Calculated properties

compound  symmetry  case  theory  result
ordered AlP₀.₅Sb₀.₅  No. 160  under 2 GPa  DFT-PBEsol  lowest optical phonon at the zone centre (negative if imaginary) 64.64 cm⁻¹; mean lattice thermal conductivity at 300 K 28.77 W/(m K); lattice thermal conductivity across the c axis at 300 K 31.33 W/(m K); lattice thermal conductivity along the c axis at 300 K 23.66 W/(m K); mean lattice thermal conductivity at 300 K with a single isotope of each element 29.21 W/(m K)
InCo₂Ti  No. 225  using the HfCo₂In cell parameters  DFT-PBEsol  lowest optical phonon at the zone centre (negative if imaginary) 166.3 cm⁻¹
ZrHfSe₃Te  No. 156  -  HSE06+D3(BJ)  density of states within about 0.2 eV of the Fermi level 0.123 states/eV per atom
Ba₂H₂BrCl₃  No. 6  -  DFT-PBEsol  shear modulus (Hill average) 11.45 GPa; Young's modulus (Hill average) 30.69 GPa; highest zone-centre vibration of the computed cell 4131 cm⁻¹; energy of mixing from BaHBr2 and BaHCl2 in the P2/m structure 7.155 meV/atom; Poisson's ratio (Hill average) 0.340; longitudinal speed of sound in a polycrystal 3.496 km/s